Calculated properties

unsupported 6-cation-layer ZrO2 (110) slab cleaved from the tetragonal P42/nmc phase, indexed on a 3.6 × 3.6 × 5.2 Å cell, at +3% biaxial strain, bare, held to its symmetry
functional: HSE06 on r²SCAN+rVV10 geometries
remark: not checked against measurements; keeps its phase only while its symmetry is held; the k-mesh can miss a band edge
ionisation energy (mean of both faces): 7.72 eV
electron affinity (mean of both faces): 3.36 eV
computed band gap (counting any surface states): 4.3 eV

(0001) face of beta-Si3N4 bearing 6.0 NH2 and 6.0 NH species per square nanometre, surface N atom (bonded to 2 H and Si, and to Si of the adsorbate; donating 2 H bonds to N; 0.1 Å below the adsorbate-free surface's top heavy atom) beside intact adsorbed Si2Cl6, coverage 0.67 per nm²
functional: r²SCAN+rVV10
shortest bond length N-H: 1.04 Å
longest bond length N-H: 1.06 Å
bond length N-Si: 1.83 Å
bond length N-Si (to the adsorbate): 1.83 Å
shortest hydrogen-bond length from H to its acceptor (donated to N): 1.73 Å

amorphous InGaZnO4 quenched at 3 K/ps, In atom (bonded to 6 O; to 5 O without the defect; 2.55 Å from the defect) at interstitial H (charge -1; as a hydroxyl; nearest metals Zn at 2.3 Å, Zn at 2.5 Å, In at 2.6 Å, In at 2.6 Å and Ga at 3.0 Å)
functional: DFT-r2SCAN
remark: not checked against measurements; a learned potential made the glass; it may ionize in a larger cell; metals trap two of the electrons, and in HSE06 such forms are almost never as stable as charge +1; without the cell's charged background, about 0.2 eV higher per unit of positive charge; with the core hole its sign may differ
initial-state In 1s binding-energy shift (relative to its element's mean in the defect-free film): 0.34 eV
initial-state In 1s binding-energy shift (relative to the same atom without the defect): 0.30 eV

unsupported 8-cation-layer (011) slab cleaved from ferroelectric o-Hf0.5Zr0.5O2 (Pca21), polar axis c, Hf and Zr in alternate planes, with 1 × (O replaced by N on the positive face and H⁺ added on the negative face) per 37 Å² cell
functional: r²SCAN on r²SCAN+rVV10 geometries
remark: not checked against measurements
surface energy (mean of both faces, relative to the crystal and free NH3 and H2O at 0 K): 1.9 J/m2
energy relative to the bulk monoclinic (P21/c) phase and free NH3 and H2O at 0 K: 606.3 meV per cation
energy of the crystal that it was cut from relative to the bulk monoclinic (P21/c) phase: 54.6 meV per cation

CdTe (space group F-43m), (111) nanotwin three interplanar spacings thick, both faces together
functional: LDA on r²SCAN geometries
remark: not checked against measurements
fault energy: 14.2 mJ/m²

MeOH adsorbed on amorphous HfO2 with 6.7 F per nm², coverage 0.84 per nm², intact
functional: rev-vdW-DF2//r²SCAN+rVV10
remark: not checked against measurements; one small patch, and a learned potential made the glass; the surface is metastable, as it has a lower form; a bond of the surface opens
adsorption energy (negative if bound): -1.33 eV

Zn vacancy near the interface of amorphous Al2O3 on amorphous InGaZn4O7, 2.4 Å into the amorphous InGaZn4O7 from interface 1
functional: TASK
remark: one site in one model; shallow levels aren't counted; includes a wider rearrangement of the stack
stable charge across the gap of amorphous InGaZn4O7: -2 e

Si-Si cleavage reaction between F⁻(aq) and the Si(SiH3)2(OH)-SiH3 cluster model of silicon, no further explicit waters, etchant at 1 mol/L, associative path
functional: ωB97M-V/SMD//B3LYP-D4
remark: this method missed its lab check; with so few waters the separated reactants lie too high, so the etchant seems too reactive
electronic energy of the product complex relative to the separated reactants: -131.3 kJ/mol

a-InGaZnO (In:Ga:Zn = 5:1:6), O atom (neighbours In at 2.12 Å (which has 4 O), In at 2.19 Å (5 O), In at 2.26 Å (4 O), In at 2.46 Å (5 O); 2.33 Å from the defect) at an O vacancy (charge 0; the missing O was bonded to 4 In; nearest metals In at 1.5 Å, In at 2.1 Å, In at 2.2 Å, In at 2.6 Å and Zn at 3.7 Å)
functional: LAK on r²SCAN geometries
remark: such values missed their lab check; a learned potential made the glass
quadrupole coupling C_Q of ¹⁷O: 2.98 MHz
field-gradient asymmetry η: 0.24

gaseous COBr, name: bromooxocarbon
functional: ωB97X-D3(BJ)
Hirshfeld charge on the C atom: 0.14 e
Hirshfeld charge on the O atom: -0.10 e
Hirshfeld charge on the Br atom: -0.04 e
Hirshfeld spin population on the C atom: 0.37
Hirshfeld spin population on the O atom: 0.12
Hirshfeld spin population on the Br atom: 0.52

Mo (space group Im-3m), Va_Mo defect
functional: RPBE + transition-state theory with r²SCAN vibrations
remark: the same calculation in r2SCAN missed its lab check on diffusion in compounds, but not in pure metals
log10 of the defect's own diffusion coefficient in cm²/s at 300 °C: -12.2

polar orthorhombic (Pca21) HfO2 with Y on 3.12% of the cation sites and Ta on 3.12% of the cation sites, stress-free, one quasi-random Hf30YTaO64 cell, uniform polarization reversal through the tetragonal structure
functional: HSE06 on r²SCAN+rVV10 geometries
computed band gap (at the transition state): 5.7 eV

gas-phase dissociative ionization e⁻ + RuMe(CO) → RuMe + CO⁺ + 2 e⁻
functional: CCSD(T)//ωB97X-D3(BJ)
remark: not checked against measurements; some of this molecule's thresholds have a large triples correction
thermochemical threshold energy at 0 K: 16.07 eV

amorphous In-Ga oxide (In:Ga = 2:1), In atom (neighbours O at 2.15, 2.21, 2.24, 2.34, 2.35 and 2.57 Å; H at 1.81 Å; nearest metal In at 2.89 Å; 1.81 Å from the defect) at interstitial H (charge -1; as H on metal; nearest metals In at 1.8 Å, In at 2.2 Å, In at 2.5 Å, In at 3.0 Å and In at 3.2 Å)
functional: HSE06 on r²SCAN geometries
remark: such values missed their lab check, which had only other elements; a learned potential made the glass; usually not the lowest form at this charge; includes a lasting rearrangement of the glass
quadrupole coupling C_Q of ¹¹⁵In: -265 MHz
field-gradient asymmetry η: 0.75

bare m-WO3(001) surface, etch step COF2(g) → COF (on 1 O) + F (on 1 W) (COF2 breaking its C-F bond), 1.08 nm² cell
functional: r²SCAN+rVV10
zero-point correction to the activation barrier (from the adsorbed state): -0.04 eV
zero-point correction to the transition-state energy (relative to the separated reactants): 0.01 eV
zero-point correction to the adsorption energy before reaction: 0.05 eV
zero-point correction to the reaction energy (from the separated reactants to the product): 0.05 eV

a-InGaZnO (In:Ga:Zn = 3:1:1), H atom (of a hydroxyl; nearest O at 0.972 and 2.05 Å; its O has In at 2.18 Å (which has 6 O), In at 2.30 Å (6 O), In at 2.42 Å (5 O)) at interstitial H (charge -1; as a hydroxyl; nearest metals In at 2.7 Å, In at 2.8 Å, In at 2.9 Å, In at 3.0 Å and Zn at 3.1 Å)
functional: HSE06 on r²SCAN geometries
remark: such values missed their lab check, which had only other elements; a learned potential made the glass; metals trap two of the electrons, and in HSE06 such forms are almost never as stable as charge +1; includes a lasting rearrangement of the glass
quadrupole coupling C_Q of ²H: 0.276 MHz
field-gradient asymmetry η: 0.03

gas-phase oxidative addition Rh(MeCp) + H2O → RhH(MeCp)(OH)
functional: transition-state theory with Eckart tunneling on ωB97M-V//ωB97X-D3(BJ)
remark: this method missed its lab check on rates; needs a change of spin, so may be far slower; may be far slower at low pressure
log10 of the rate constant in cm³ molecule⁻¹ s⁻¹ (100 °C, singlet path, high-pressure limit): -18.5
log10 of the rate constant in cm³ molecule⁻¹ s⁻¹ (200 °C, singlet path, high-pressure limit): -17.6
log10 of the rate constant in cm³ molecule⁻¹ s⁻¹ (300 °C, singlet path, high-pressure limit): -16.9
log10 of the rate constant in cm³ molecule⁻¹ s⁻¹ (400 °C, singlet path, high-pressure limit): -16.4

reaction Ru(CH3)Cp(CO)2(g) + 2 H2(g) → Ru(s) + 3 C2H4(g) + 2 CO(g)
functional: ωB97M-V with measured sublimation enthalpies
remark: this method missed its lab check
reaction enthalpy at 298 K: 0.93 eV

gaseous Mo(CO)(PH3), name: carbonyl(phosphine)molybdenum
functional: ωB97M-V//ωB97X-D3(BJ)
remark: a ground state's spin is unsure; the neutral has a lower form
electronic energy of the quintet relative to the triplet: 0.09 eV

isolated Sr⁰–Ta⁰ atom pair, lowest electronic state found, spin-unrestricted
functional: scalar-relativistic MP2
remark: less sure, as one determinant describes the pair poorly; unlike r2SCAN's
net number of unpaired spins (2.2 Å apart): 1

ZrO2 (Pca2₁) doped with Ce at 6.25% of the cation sublattice, (111) film at -2% biaxial strain, one quasi-random Zr30Ce2O64 cell, uniform polarization reversal with oxygen crossing the cation planes, through Pbcm
functional: r²SCAN+rVV10
remark: this method missed its lab check; real films switch at far lower fields
intrinsic coercive field from the path's steepest slope (forward): 12.7 MV/cm
intrinsic coercive field from the path's steepest slope (backward): 12.1 MV/cm

P63mc 4H-SiC with 1.56% substitution of Si by P (7.6×10²⁰ cm⁻³), periodic array of neutral dopants, site beside 4 C (quasi-cubic), at the undoped r2SCAN lattice, site symmetry 3m, no spin-orbit coupling
functional: TASK on r²SCAN geometries
remark: not checked against measurements; another form is close in energy, and other methods may prefer it
dopant scattering potential for electrons (rms matrix element times cell volume, between states 1.18 Å⁻¹ apart and 0.00 eV from the band edge): 21 eV Å³

model SiOCH: methylated a-SiO2, 2.8 Si-CH3 nm⁻², 1.4 OH nm⁻², reaction O-H* + AlCl3 → O-AlCl2* + HCl, 1.45 nm² cell
functional: optB88-vdW//r²SCAN+rVV10
remark: not checked against measurements; one patch of a glass that a learned potential made; the slab may have a lower form
reaction energy (from the separated reactants to the adsorbed products): -0.85 eV
reaction energy (from the separated reactants to the separated products): -0.36 eV
desorption energy of the gaseous product: 0.49 eV

gaseous Sn(CH2Ph)Cl3, name: (benzyl)trichlorotin
functional: ωB97M-V//ωB97X-D3(BJ)
C 2p share of the orbital emptied by vertical ionization: 88 %
Cl 3p share of the orbital emptied by vertical ionization: 5 %
root-mean-square radius of the orbital emptied by vertical ionization: 2.3 Å

BN (space group P-6m2)
functional: r²SCAN+rVV10//rev-vdW-DF2
remark: not checked against measurements
harmonic free energy of formation at 200 °C (from α-boron and N2 gas at 1 bar): -1.154 eV/atom
harmonic free energy of formation at 300 °C (from α-boron and N2 gas at 1 bar): -1.108 eV/atom
harmonic free energy of formation at 400 °C (from α-boron and N2 gas at 1 bar): -1.062 eV/atom

Mo(NH3)Cl4*-to-Mo(HCl)(NH2)Cl3* conversion on Mo/N-terminated beta-Mo2N(001)
functional: rev-vdW-DF2
remark: this method missed its lab check
activation barrier from the adsorbed reactant: 1.37 eV

gas-phase reaction Sc(MeCp)3 → Sc(MeCp)2 + MeCp
functional: a collision-limit estimate on ωB97M(2)//PBE0-D3(BJ) with Lindemann falloff
remark: not checked against measurements
log10 of an upper bound on the rate constant in s⁻¹ (300 °C, in 100 Pa of N2): -7.8

wurtzite AlN, O_i defect, charge -2, atom: N with 4 Al at 1.82 to 1.96 Å, 2.4 Å from the defect
functional: PBEsol ΔSCF on r²SCAN geometries
remark: such values missed their lab check
core-level N 1s binding-energy shift (relative to the perfect crystal): -1.64 eV

gaseous Co(OAc)2, name: bis(acetato)cobalt
functional: binary-encounter-Bethe (BEB) theory on Hartree-Fock orbitals with an ωB97M-V threshold
remark: not checked against measurements; its ionization threshold is unsure; Hartree-Fock's electronic state may differ from DFT's
total electron-impact ionization cross section at 10 eV: 0.0312 Å²
total electron-impact ionization cross section at 12 eV: 0.278 Å²
total electron-impact ionization cross section at 15 eV: 1.04 Å²
total electron-impact ionization cross section at 20 eV: 3.69 Å²
total electron-impact ionization cross section at 30 eV: 8.74 Å²
total electron-impact ionization cross section at 50 eV: 13.8 Å²

2H-WS2, Co_i defect
functional: DFT-HSE06
remark: a lower state may be missing; this method missed its lab check on levels
emission width at 300 K (hole capture at charge 0): 0.25 eV

isolated Nb⁰–Hf⁰ atom pair, lowest electronic state found, head-on collision, by centre-of-mass energy
functional: scalar-relativistic CCSD(T)
remark: not checked against measurements; lacks spin-orbit coupling, which matters here
distance of closest approach (at 10 eV): 1.570 Å
distance of closest approach (at 30 eV): 1.391 Å

a-InGaZnO (In:Ga:Zn = 1:3:6), O atom (bonded to 1 Ga and 3 Zn; 2.89 Å from the defect) at an O vacancy holding two H (charge +2; as one H on metal and a hydroxyl; the missing O was bonded to 1 In, 1 Ga and 1 Zn; nearest metals Ga at 2.1 Å, Zn at 2.5 Å, In at 2.7 Å, Zn at 3.3 Å and Ga at 3.5 Å)
functional: DFT-r2SCAN
remark: not checked against measurements; a learned potential made the glass; without the cell's charged background, about 0.2 eV higher per unit of positive charge; with the core hole its sign may differ
initial-state O 1s binding-energy shift (relative to its element's mean in the defect-free film): 0.38 eV
initial-state O 1s binding-energy shift (relative to the same atom without the defect): 0.02 eV